Calculated properties

Within HSE06 hybrid DFT, Ba2TiS4 (P2_1/c) is found to have a theoretical least direct gap of 3.21 eV and a theoretical band gap with spin-orbit coupling of 3.20 eV.